- Sc2ZrRu (Imm2): r2SCAN electron occupation of the 3d subshell per scandium atom 1.8, centroid of the occupied Sc 3d PDOS (EF = 0) -1.46 eV, electron occupation of the 4d subshell per zirconium atom 3.2, centroid of the occupied Zr 4d PDOS (EF = 0) -1.72 eV, electron occupation of the 4d subshell per ruthenium atom 7.5, centroid of the occupied Ru 4d PDOS (EF = 0) -2.34 eV
- TlHgUBr6 (No. 163): r2SCAN+U electron occupation of the 5f subshell per uranium atom 2.7, DOS-weighted average of E − E_VBM over occupied U 5f states -1.85 eV, electron occupation of the 4p subshell per bromine atom 5.2, DOS-weighted average of E − E_VBM over occupied Br 4p states -2.47 eV
- KVO2F2 (P21/m): r2SCAN electron occupation of the 2p subshell per fluorine atom 5.6, DOS-weighted average of E − E_VBM over occupied F 2p states -2.76 eV
- CaY2SnO6 (No. 146): r2SCAN electron occupation of the 2p subshell per oxygen atom 5.1, DOS-weighted average of E − E_VBM over occupied O 2p states -1.33 eV
- La8NiAl2 (No. 12): r2SCAN electron occupation of the 5d subshell per lanthanum atom 2.3, centroid of the occupied La 5d PDOS (EF = 0) -1.32 eV, electron occupation of the 4f subshell per lanthanum atom 0.2, centroid of the occupied La 4f PDOS (EF = 0) -0.97 eV, electron occupation of the 3d subshell per nickel atom 8.8, centroid of the occupied Ni 3d PDOS (EF = 0) -2.14 eV
- NiZnP (F-43m): r2SCAN electron occupation of the 3d subshell per nickel atom 9.0, centroid of the occupied Ni 3d PDOS (EF = 0) -2.29 eV, electron occupation of the 3d subshell per zinc atom 10, centroid of the occupied Zn 3d PDOS (EF = 0) -7.49 eV, electron occupation of the 3p subshell per phosphorus atom 4.1, centroid of the occupied P 3p PDOS (EF = 0) -4.28 eV
- Rb2K4AuO (P1): r2SCAN electron occupation of the 4p subshell per rubidium atom 6.0, centroid of the occupied Rb 4p PDOS (EF = 0) -13.10 eV, electron occupation of the 3p subshell per potassium atom 5.9, centroid of the occupied K 3p PDOS (EF = 0) -15.72 eV, electron occupation of the 5d subshell per gold atom 9.9, centroid of the occupied Au 5d PDOS (EF = 0) -4.05 eV
- C4H8N4 (No. 14): r2SCAN+rVV10 electron occupation of the 2p subshell per carbon atom 2.7, DOS-weighted average of E − E_VBM over occupied C 2p states -4.68 eV, electron occupation of the 1s subshell per hydrogen atom 0.6, DOS-weighted average of E − E_VBM over occupied H 1s states -4.94 eV, electron occupation of the 2p subshell per nitrogen atom 3.5, DOS-weighted average of E − E_VBM over occupied N 2p states -3.97 eV
- Cr2Pt9Zn (No. 123): r2SCAN electron occupation of the 3d subshell per chromium atom 4.9, centroid of the occupied Cr 3d PDOS (EF = 0) -2.09 eV, electron occupation of the 5d subshell per platinum atom 9.0, centroid of the occupied Pt 5d PDOS (EF = 0) -3.57 eV, electron occupation of the 3d subshell per zinc atom 10, centroid of the occupied Zn 3d PDOS (EF = 0) -7.16 eV
- Pb2Pu2O7 (No. 8): r2SCAN+U electron occupation of the 5f subshell per plutonium atom 4.7, DOS-weighted average of E − E_VBM over occupied Pu 5f states -1.97 eV, electron occupation of the 2p subshell per oxygen atom 4.7, DOS-weighted average of E − E_VBM over occupied O 2p states -2.74 eV
- C4H5N5O4 (Pc): r2SCAN+rVV10 electron occupation of the 2p subshell per nitrogen atom 2.7, DOS-weighted average of E − E_VBM over occupied N 2p states -6.53 eV
- Hf5TiC6 (C2/m): r2SCAN electron occupation of the 5d subshell per hafnium atom 2.8, electron occupation of the 3d subshell per titanium atom 2.6, centroid of the occupied Ti 3d PDOS (EF = 0) -2.72 eV, electron occupation of the 2p subshell per carbon atom 3.3, centroid of the occupied C 2p PDOS (EF = 0) -2.86 eV